DFT-PBEsol predicts that Cu at the Al position (CuAl) in AlAs (defect charge of -2) has a nearest-neighbor Cu–As distance (4 As atoms) of 2.37 angstrom and a force constant k of the Cu–As stretch (4 nearest As atoms) of 4.4 eV/Å².